{"formula": "amorphous GeS2", "case": "reaction S-S + HBr → S-Br + H-S of one molecule with one S-S bond, at one 2.06 Å bond picked as typical, with the attacked S bonded to 1 S and 1 Ge, and the leaving S to 1 S and 1 Ge at an angle of 102° to the bond, at the transition state", "xc": "r2SCAN+rVV10", "remark": "a learned potential made the glass; the highest of 2 saddles; a higher saddle may lie on the way", "Bader charge of the attacked S [e]": -0.20, "Bader charge of the leaving S [e]": 0.00, "Bader charge of the molecule's Br [e]": -0.63, "Bader charge of the transferred H [e]": 0.10}